formula & symmetry & case & functional & remark & result & experiment \\
\hline
tetragonal Mn2AlSi & P4/mmm, tetragonal & (110) facet, 8.1 Å thick film & DFT (LDA) & - & work function 4.75 eV & - \\
ZrICl & C2/m & - & rVV10 & - & bulk modulus 33 GPa & - \\
monoclinic PbC2N2S2 & C2/c, monoclinic & neutral N antisite on the S site (N_S), 28-atom host supercell & TASK & - & net spin moment of the cell 1.001 μB; largest spin moment on one atom 0.424 μB & - \\
monoclinic YSc4N5 & C2/m, monoclinic & (100) facet, 4.6 Å thick film & DFT-PBEsol & - & work function 3.77 eV & - \\
tetragonal Ta8Ru & I4/mmm, tetragonal & (110) facet, 13.8 Å thick film & MACE-MPA-0 (machine-learned potential) & - & surface energy 2.53 J/m2 & - \\
orthorhombic Hf3TiNi2Si4 & Amm2, orthorhombic & - & MS-B86bl & - & formation energy -0.74 eV/atom & - \\
orthorhombic In3Ga3Al2P8 & P222, orthorhombic & Zn replacing Al (Zn_Al), 1-in-4 replacement & r2SCAN-L & doubtful: it includes the strain energy of another functional's geometry & substitution energy 1.45 eV & - \\
tetragonal TiRh2Sn & I4/mmm, tetragonal & (100) facet, 4.1 Å thick film & DFT-PBEsol & - & computed band gap 0.00 eV & - \\
orthorhombic ordered Ta0.8125Nb0.1875 & Amm2, orthorhombic & neutral Ta vacancy (V_Ta) (site 2 of 7), 32-atom host supercell & DFT (r2SCAN) & - & mean outward shift of the defect site's first shell of neighbours -0.154 Å; largest shift of a host atom 0.165 Å & - \\
PdSnSe2 & R-3m & (11-20) surface, 3.9 Å film & DFT-PBEsol & - & work function 4.64 eV & - \\
delta-Al3Ni2 & P-3m1 & Sc substituting for Al (6-fold site), 1 in 18 & SevenNet-l3i5 (machine-learned potential) & - & substitution energy 0.64 eV & - \\
tetragonal Mg4Pd5Au & P4/mmm, tetragonal & (101) facet, 12.6 Å thick film & hybrid DFT (HSE06) & doubtful: it includes the strain energy of another functional's geometry & surface energy 1.38 J/m2 & - \\
tetragonal BeCN2 & I-4m2, tetragonal & (100) facet, 8.9 Å thick film & DFT-PBEsol & - & ionization potential 6.09 eV & - \\
orthorhombic Sc4AlInN6 & Cmmm, orthorhombic & - & GW (G0W0@HSE06) & - & computed band gap 1.47 eV & - \\
orthorhombic Ir6NiGa5 & Immm, orthorhombic & (001) facet, 12.7 Å thick film & hybrid DFT (HSE06) & doubtful: it includes the strain energy of another functional's geometry & surface energy 1.70 J/m2 & - \\
FeCo2Pt & - & thin (100)-oriented layer, about 7 Å thick, with ruthenium in place of the outermost iron & PBEsol+DMFT & - & largest lasting moment of a d shell in the paramagnet 2.277 μB; largest instantaneous moment of a d shell 2.623 μB & - \\
rhombohedral ordered YTe0.5S0.5 & R3m, rhombohedral & P replacing Te (P_Te), 1-in-13 replacement & hybrid DFT (HSE06) & doubtful: it includes the strain energy of another functional's geometry & substitution energy 0.13 eV & - \\
Hf2TiN & Immm & - & DFT-PBEsol & - & lowest optical phonon at the zone centre (negative if imaginary) 131.3 cm⁻¹ & - \\
monoclinic Bi2S3O12 & C2/c, monoclinic & - & r2SCAN+D3(BJ)-ATM & - & formation energy -1.51 eV/atom & Bi2S3O12 (phase not stated): formation enthalpy = -607.1 kcal/mol (298 K) \\
hexagonal Ti3AsSe3 & P63/m, hexagonal & - & DFT (r2SCAN) & - & formation energy -1.28 eV/atom & - \\
monoclinic SrCaU2O8 & P2/m, monoclinic & - & HISS+SOC & doubtful & electron effective mass 4.54 m_e & - \\
monoclinic Fe2Pd8Al & C2/m, monoclinic & (100) facet, 19.8 Å thick film & EAM (force field) & - & surface energy 1.86 J/m2 & - \\
monoclinic InSbSe & Pm, monoclinic & nanosheet, 1L & HISS & - & computed band gap 2.31 eV & - \\
rhombohedral Sc2SbTe & R-3m, rhombohedral & (11-20) facet, 4.1 Å thick film & DFT-PBEsol & - & density of states within about 0.2 eV of the Fermi level 0.833 states/eV per atom & - \\